First-principles data

formula & symmetry & system & method & remark & result & observed \\
\hline
S1 Se1 Ti1 & P3m1, No. 156 & sheet, 5 layers & PBE+D3(BJ) & - & cleaving energy 0.6 J/m^2 & - \\
silica & P6$_2$22, No. 180 & - & r²SCAN & - & CBM effective mass 0.52 m_e & SiO2 (amorphous): electron mass 0.5 m_e (film, tunnelling effective mass, thermally grown thin oxide, Fowler-Nordheim tunnelling) \\
Mo4SSe7 & P3m1 & W substituting for Mo (site 2 of 4), 1 in 12 & HSE06@PBE & - & calculated widest band gap in the vicinity of the Fermi level 1.143 eV; calculated energy of the lowest unoccupied state relative to the highest occupied state 1.143 eV & - \\
ordered PbS$_{0.6}$Se$_{0.4}$ & Imm2, No. 44 & - & GGA-PBE & - & calculated band gap E$_g$ 0.5 eV & - \\
Li$_3$Cd intermetallic & Fm$\bar{3}$m, No. 225 & (110) facet, 7.0 Å film & GGA-PBEsol & - & surface energy γ 0.7 J/m^2 & - \\
(001) γ-lithium iron(III) oxide surface & - & 6.3 Å film & PET-OMat-S (machine-learned potential) & not the ground state & surface energy γ 0.9 J/m^2 & - \\
ordered Mg$_{0.5}$Cd$_{0.5}$Te & P$\bar{4}$m2, No. 115 & neutral Te self-interstitial, 32-atom cell & r²SCAN & - & largest displacement of a host atom 1.398 Å & - \\
wurtzite InP & P63mc & (11-20) surface, 6.3 Å film & PET-OMAD-S (machine-learned potential) & - & surface energy γ 0.7 J/m^2 & InP (F-43m): surface energy 0.86 J/m² ((110) face, fracture surface energy) \\
platinum nickel germanide (PtNiGe$_2$) & Pmc2$_1$, No. 26 & (010) facet, 5.9 Å film & PET-OMat-S (machine-learned potential) & - & surface energy γ 1.4 J/m^2 & - \\
zinc-blende SiGe & F-43m & (110) surface, 5.9 Å film, hydrogen-capped & GGA-PBE & - & calculated E$_g$^dir 1.547 eV & - \\
(001) B1 indium nitride surface & - & 14.1 Å film & MACE-MPA-0 (machine-learned potential) & - & surface energy γ 0.7 J/m^2 & - \\
1T-Sc$_2$CCl$_2$ & - & sheet, 1 layer & r2SCAN+rVV10 & - & cleaving energy 0.2 J/m^2 & - \\